compound	space group	method	result
TiKCl3	P1, triclinic	r²SCAN+U+rVV10	E_above_hull 10 meV/atom; density 2.48 g/cc
AlPtTi	P6_3/mmc, hexagonal	DFT (r2SCAN)	Al quadrupolar coupling constant C_Q (absolute value) 10.9 MHz; highest ν_NQR(Al) 3.26 MHz
Ba3SiS5	Pnma, orthorhombic	r²SCAN+rVV10	V_zz at the Si nucleus -0.50 ×10²¹ V/m²; silicon electric field gradient (EFG) asymmetry parameter 0.94
ZnNi12Sb3	P4/mmm, tetragonal	DFT (r2SCAN)	average Bader volume of Ni 11.3 Å3; average Bader volume of Zn 10.7 Å3; average Bader volume of Sb 16.0 Å3
SrCrF6	R-3	r²SCAN+U	occupation n_3d per Cr atom 3.6; VBM-referenced center of mass of the occupied Cr 3d partial DOS -3.30 eV; occupation n_2p per F atom 5.6; VBM-referenced center of mass of the occupied F 2p partial DOS -2.94 eV
ScPSe3S	P-1, triclinic	r²SCAN+rVV10	average Bader volume of Sc 11.1 Å3; average Bader volume of P 13.1 Å3; average Bader volume of Se 30.6 Å3; average Bader volume of S 30.3 Å3
MgSc3Zr2N6	C2/m	DFT (r2SCAN)	elastic constant C46 2.0 GPa
ThSrP2	R-3m, rhombohedral	r²SCAN+rVV10	average Bader volume of Sr 19.4 Å3; average Bader volume of Th 22.4 Å3; average Bader volume of P 34.0 Å3